Simulation summary

Q: What does r2SCAN meta-GGA give for the neutral point defect V_Ba in tetragonal Pd4ScBa2Sb3 (space group P-4m2) (30-site supercell, all Δμ = 0 relative to the elemental phases)?
A: The E_f is 3.49 eV.